First-principles data

crystal  symmetry  system  functional  remark  WF [eV]
(101) ThAsS surface  P4/nmm  14.3 Å thick layer  DFT-r2SCAN  -  3.84
(110) RhNi3Al4 surface  P4/mmm  4.1 Å thick layer  r2SCAN+rVV10  -  4.86
CaSc2Zn9  C2/m  (100) surface, 4.3 Å film  DFT-PBEsol  -  3.92
(010) ordered GaP0.5Sb0.5 surface  C2/m  5.5 Å thick layer  DFT (LDA)  -  4.39
(010) Sc6Zn5Si surface  Cmmm  7.0 Å thick layer  DFT-PBEsol  -  3.99
BaIrSnGe  P4/nmm  (100) surface, 8.4 Å film  DFT-PBEsol  -  2.98
CaIr2GaSi  -  thin (100)-oriented layer, ~8 Å thick, indexed on the ordered crystal's axes, outermost Ca replaced by La  vdW-DF  -  3.76
CoSn  -  thin (10-10)-oriented layer, approx. thickness 10 Å, Si instead of the outermost Sn  DFT-HSE06  doubtful  4.58